Simulation summary

| Crystal | Symmetry | Functional | Result |
|---|---|---|---|
| KAuS | Cmcm | r2SCAN+rVV10 and r2SCAN | electron Frohlich coupling 1.86; electron polaron binding 34 meV; electron polaron mass 0.65 m_e; hole Frohlich coupling 2.68; hole polaron binding 50 meV; hole polaron mass 1.7 m_e |
| InRhO3 | Pnma | r2SCAN | electron Frohlich coupling 0.892; electron polaron binding 30 meV; electron polaron mass 0.47 m_e; hole Frohlich coupling 2.03; hole polaron binding 69 meV; hole polaron mass 2.9 m_e |
| LiDyS2 | R-3m | r2SCAN | electron Frohlich coupling 1.70; electron polaron binding 74 meV; electron polaron mass 0.66 m_e; hole Frohlich coupling 2.53; hole polaron binding 111 meV; hole polaron mass 1.9 m_e |
| CuAuGa<sub>2</sub>Te<sub>4</sub> | #82 | r2SCAN+rVV10 and r2SCAN | electron Frohlich coupling 0.060; electron polaron binding 1.2 meV; electron polaron mass 0.040 m_e; hole Frohlich coupling 0.173; hole polaron binding 3.4 meV; mean longitudinal polar phonon 20 meV |